{"compound": "stibnite (antimony sulfide)", "system": "Sn_S center, 4c Wyckoff site, 3 Sb neighbors, mean distance 2.75 Å", "method": "HSE06", "remark": "a further charge may be stable", "lowest value of q among the stable charge states [e]": -2}